First-principles data

Q: What does optB86b-vdW give for YZrNb2Ge2 (P4mm)?
A: The calculated bandgap is 0.0 eV.

Q: What does DFT-r2SCAN give for Ag2HgPbS2Se2 (Fmm2)?
A: The ΔHf is -0.2 eV/atom.